| crystal | system | method | remark | lg θ_eq for molecular adsorption at 250 °C, with no reactions considered |
|---|---|---|---|---|
| clean ruthenium (0001) surface | diethyl disulfide adsorbed, 1.01 nm² cell, gas at 10 Pa | transition-state theory on rev-vdW-DF2//r2SCAN+rVV10 | this method missed its lab check on desorption | -6.3 |
| bare W(110) | bis(ethylbenzene)molybdenum adsorbed on a full inhibitor layer of ethanol (bound by EtOH → C2H5O* + ½ H2; 6.7 per nm²), 1.48 nm² cell, gas at 10 Pa | transition-state theory on r2SCAN+rVV10 | not checked against measurements; with estimated vibrations | -8.4 |
| methylated a-SiO2 slab modeling SiOCH, bearing 2.8 Si-CH3 groups and 1.4 OH groups per nm² | phenol adsorbed, 1.45 nm² cell, gas at 10 Pa | transition-state theory on r2SCAN+rVV10 | not checked against measurements; one patch of a glass that a learned potential made; the slab may have a lower form | -6.1 |
| N-MoF5* on amorphous Si3N4 (4.3 NH2 nm⁻², 4.3 NH nm⁻²) formed from MoF6 and N-H* by HF elimination | H2 adsorbed, 1.16 nm² cell, gas at 10 Pa | transition-state theory on rev-vdW-DF2//r2SCAN+rVV10 | not checked against measurements; one patch of a glass that a learned potential made; the precursor's own reaction is doubtful; the slab has a lower form | -7.4 |
| clean copper (111) surface | HfCl4 adsorbed on a full inhibitor layer of ethanethiol (bound by EtSH → C2H5S* + ½ H2; 6.1 per nm²), less one molecule per cell,, 1.48 nm² cell, gas at 10 Pa | transition-state theory on rev-vdW-DF2//r2SCAN+rVV10 | not checked against measurements; the inhibitors move aside, over an unknown barrier; with estimated vibrations | -5.2 |